platinum (Fm-3m), free-standing (110) nanofilm (thickness 1.11 nm), 8 atomic layers by RPBE on rescaled PBEsol geometries (remark: not checked against measurements) → excess energy with respect to bulk at 0 K 0.286 eV atom⁻¹, surface excess energy based on nominal area at 0 K 1.63 J/m²
cobalt metal (P6₃/mmc), free-standing (0001) nanofilm (thickness 0.2 nm), 1 atomic layer by RPBE on rescaled PBEsol geometries (remark: not checked against measurements) → excess energy with respect to bulk at 0 K 1.391 eV atom⁻¹, surface excess energy based on nominal area at 0 K 2.04 J/m²